compound; space group; method; density of states within about 0.2 eV of the Fermi level [states/eV per atom]
FrNaCuPo2; I-4m2; rev-vdW-DF2; 0.690
Ge3S2Se3Te; P3m1; HSE12s+SOC; 0.244